DFT results

Formula; Method; Result
BeS(110) (F-43m)/RuAs2(010) (Pnnm) interface, fit 2; r²SCAN+rVV10 with HSE06 band edges; "band offset VBM(BeS) − VBM(RuAs2) -1.49 eV; band offset CBM(BeS) − CBM(RuAs2) 1.59 eV"
Pmc21 InGaN2(100) [wurtzite (11-20)] on P21/m ZrSe3(001); r²SCAN+rVV10 with HSE06 band edges; "band offset VBM(InGaN2) − VBM(ZrSe3) 0.558 eV; band offset CBM(InGaN2) − CBM(ZrSe3) 1.21 eV"
Pm-3m PbTiO3(110) on Fdd2 Au2O3(110); r²SCAN+rVV10 with HSE06 band edges; "band offset VBM(PbTiO3) − VBM(Au2O3) -0.0330 eV; band offset CBM(PbTiO3) − CBM(Au2O3) 0.173 eV"
WSe2(0001) (P6_3/mmc)/SnF4(001) (I4/mmm) interface, fit 2; r²SCAN+rVV10 with HSE06 band edges; "band offset VBM(WSe2) − VBM(SnF4) 5.62 eV; band offset CBM(WSe2) − CBM(SnF4) 1.49 eV"
KAs(010) (P2_12_12_1)/WSe2(0001) (P6_3/mmc) interface; r²SCAN+rVV10 with HSE06 band edges; "band offset VBM(KAs) − VBM(WSe2) 1.07 eV; band offset CBM(KAs) − CBM(WSe2) 1.00 eV"
ZnS(110) (F-43m)/BAsO4(100) (I-4) interface; r²SCAN+rVV10 with HSE06 band edges; "band offset VBM(ZnS) − VBM(BAsO4) 3.87 eV; band offset CBM(ZnS) − CBM(BAsO4) 0.533 eV"
R3m KNO3(11-20) on I-42d CuGaS2(110); r²SCAN+rVV10 with HSE06 band edges; "band offset VBM(KNO3) − VBM(CuGaS2) -3.22 eV; band offset CBM(KNO3) − CBM(CuGaS2) -0.346 eV"
Si3N4(10-10) (P31c)/AgCl(100) (Fm-3m) interface, fit 2; r²SCAN+rVV10 with HSE06 band edges; "band offset VBM(Si3N4) − VBM(AgCl) -0.565 eV; band offset CBM(Si3N4) − CBM(AgCl) 3.22 eV"
BaZrO3(110) (Pm-3m)/MgB7(011) (Imma) interface, fit 2; r²SCAN+rVV10 with HSE06 band edges; "band offset VBM(BaZrO3) − VBM(MgB7) -2.95 eV; band offset CBM(BaZrO3) − CBM(MgB7) -0.424 eV"
CdTe(110) (F-43m)/ScPtSb(110) (F-43m) interface, fit 2; r²SCAN+rVV10 with HSE06 band edges; "band offset VBM(CdTe) − VBM(ScPtSb) -1.33 eV; band offset CBM(CdTe) − CBM(ScPtSb) -0.814 eV"
P42/mnm SnO2(110) on 4H SiC(10-10); r²SCAN+rVV10 with HSE06 band edges; "band offset VBM(SnO2) − VBM(SiC) -2.14 eV; band offset CBM(SnO2) − CBM(SiC) -2.42 eV"
P-4m2 InGaP2(001) [zincblende (100)] on P4/nmm PbClF(001); r²SCAN+rVV10 with HSE06 band edges; "band offset VBM(InGaP2) − VBM(PbClF) 2.71 eV; band offset CBM(InGaP2) − CBM(PbClF) 0.203 eV"
BaO2H2(001) (P2_1/c)/Ge(111) (Fd-3m) interface; r²SCAN+rVV10 with HSE06 band edges; "band offset VBM(BaO2H2) − VBM(Ge) -2.68 eV; band offset CBM(BaO2H2) − CBM(Ge) 3.12 eV"
AcOBr(001) (P4/nmm)/CuAlTe2(001) (I-42d) interface; r²SCAN+rVV10 with HSE06 band edges; "band offset VBM(AcOBr) − VBM(CuAlTe2) -1.43 eV; band offset CBM(AcOBr) − CBM(CuAlTe2) 1.65 eV"
Mg2Ge(111) (Fm-3m)/BeTe(110) (F-43m) interface; r²SCAN+rVV10 with HSE06 band edges; "band offset VBM(Mg2Ge) − VBM(BeTe) 1.33 eV; band offset CBM(Mg2Ge) − CBM(BeTe) -0.632 eV"
CaI2(0001) (P-3m1)/Li2O(111) (Fm-3m) interface; r²SCAN+rVV10 with HSE06 band edges; "band offset VBM(CaI2) − VBM(Li2O) -1.70 eV; band offset CBM(CaI2) − CBM(Li2O) -4.09 eV"